DFT results

compound & space group & theory & calculated band gap [eV] \\
\hline
WMoTe$_4$ & Pmma, No. 51 & rVV10 & 0.75 \\